Computed values

A Co atom occupying a Ni lattice site (CoNi) (next to 2 Ir and 10 Ni) in IrNi7 (space group Fm-3m) (site fraction 1/28) was studied in r²SCAN, where its density of states within about 0.4 eV of the Fermi energy equals 1.161 states/eV per atom, its spin polarization near the Fermi level equals -58.61 %, its total magnetization of the cell equals 23.77 μB and its maximum local spin moment equals 1.983 μB.

Within rMS-RPBEl, Cr4Se8Ti (space group P-3m1) is found to have a density of states within about 0.4 eV of the Fermi energy of 0.319 states/eV per atom, a spin polarization near the Fermi level of 53.22 % and a maximum local spin moment of 3.054 μB.

CZn (space group P-3m1) was studied in LDA (remark: doubtful), where its density of states within about 0.4 eV of the Fermi energy equals 0.185 states/eV per atom.

AlFe3N4 (space group R3m) was studied in GGA-PBEsol, where its density of states within about 0.4 eV of the Fermi energy equals 0.593 states/eV per atom and its spin polarization near the Fermi level equals -4.62 %.

Neutral antisite La on the Nb sublattice (LaNb) in Al4LaNb2 (space group I4/mmm) (28 atoms/cell) was studied in LDA, where its density of states within about 0.4 eV of the Fermi energy equals 0.649 states/eV per atom.

An Au atom occupying a Pt lattice site (AuPt) (site 2 of 2) in MgPt4ScSi2 (space group Amm2) (site fraction 1/12) was studied in LDA, where its density of states within about 0.4 eV of the Fermi energy equals 0.298 states/eV per atom.

Within r²SCAN+SOC, AuPd2Zn (space group P4/mmm) is found to have a density of states within about 0.4 eV of the Fermi energy of 0.260 states/eV per atom.

Within HSE, neutral He in an interstitial position (He_i) in La3Sb4Y (space group Cmmm) (32 atoms/cell) is found to have a density of states within about 0.4 eV of the Fermi energy of 0.081 states/eV per atom.